Calculated properties

## GaAl6As5Sb2 [R3m, #160], -0.8% biaxial strain in the (0001) plane
r²SCAN results
calculated smallest direct gap: 0.553 eV